formula, case, functional, zero-point vibrational energy (ZPVE) [kJ mol⁻¹], Pb–L sym. str. harmonic freq. [cm-1], number of atoms coordinated to Pb
[PbF4]²⁻ anion in water, "seesaw, singlet", B3LYP-D4/C-PCM with no outer waters, 9.8, 332, 4